First-principles data

- ScPd2AgGa2 (P-3m1), neutral palladium antisite on the silver site (PdAg), periodic cell with 36 atoms: r2SCAN+SOC near-Fermi-level density of states (DOS, window half-width ≈ 0.4 eV) 0.417 states/eV per atom